Simulation summary

[HSE06 hybrid DFT] UCaLiF8 [I-4], (101) slab, terminated by F over Li, from the bulk band edges: valence band maximum below the vacuum level = 9.37 eV
[r2SCAN+rVV10] In4AsP3 [P-43m], (100) slab, terminated by a half layer of P over 2 In, from the bulk band edges: valence band maximum below the vacuum level = 5.39 eV
[HSE06 hybrid DFT] double perovskite UMgBa2O6, (111) slab, terminated by a half layer of Mg over BaO3, from the bulk band edges: valence band maximum below the vacuum level = 5.28 eV
[r2SCAN meta-GGA] ZnSr2AsN [P2_1/m], (10-1) slab, terminated by As over Sr, from the bulk band edges: valence band maximum below the vacuum level = 3.38 eV
[HSE06 hybrid DFT] Ge7Si25 [P1], (-212) slab, terminated by Ge2Si14 over Ge5Si11, from the bulk band edges: valence band maximum below the vacuum level = 5.21 eV
[HSE06 hybrid DFT] Be2ZnTe3 [Cc], (101) slab, terminated by Te over ZnBe2Te, from the bulk band edges: valence band maximum below the vacuum level = 5.61 eV
[r2SCAN+rVV10] ZrP2S7 [Fddd], (101) surface, ending in S over S, from the bulk band edges: valence band maximum below the vacuum level = 6.43 eV
[r2SCAN+U] FeCuAg2F7 [C2/c], (11-1) slab, terminated by 2 F over F, from the bulk band edges: valence band maximum below the vacuum level = 6.65 eV
[r2SCAN meta-GGA] Ta3GdO9 [C2/m], (201) slab, terminated by Gd over 2 O, from the bulk band edges: valence band maximum below the vacuum level = 6.40 eV
[r2SCAN+rVV10] SnY2Se4 [C2/m], (100) slab, terminated by a half layer of Sn over Se, from the bulk band edges: valence band maximum below the vacuum level = 4.60 eV
[r2SCAN meta-GGA] ZnAg2SiO4 [Pc], (10-1) slab, terminated by O over Ag2ZnSi, from the bulk band edges: valence band maximum below the vacuum level = 6.37 eV
[HSE06 hybrid DFT] BaBi2O6 [Fddd], (010) surface, ending in BaBi2O6 over BaBi2O6, from the bulk band edges: valence band maximum below the vacuum level = 7.49 eV
[r2SCAN meta-GGA] FeSe2 [Pa-3], (100) surface, ending in Se over Fe, from the bulk band edges: valence band maximum below the vacuum level = 5.23 eV
[r2SCAN+rVV10] KSnC2O4F [P2_1/c], (111) slab, terminated by Sn over a half layer of O, O, F and K, from the bulk band edges: valence band maximum below the vacuum level = 5.79 eV
[r2SCAN meta-GGA] Ba3Si2B6O16 [P-1], (121) slab, terminated by O over O and SiB2O5, from the bulk band edges: valence band maximum below the vacuum level = 6.76 eV
[HSE06 hybrid DFT] Ga2Ca2O5 [Ima2], (110) slab, terminated by a half layer of Ga over CaO, from the bulk band edges: valence band maximum below the vacuum level = 6.26 eV